Computed values

crystal, space group, case, theory, remark, formation enthalpy [eV]
Hf₄BN₂, Cmcm, "neutral vacant Hf site (Va_Hf) (next to 2 B and 3 N), 42-atom simulation cell, with respect to the elemental phases", optPBE-vdW, doubtful: it includes the strain energy of another functional's geometry, 3.36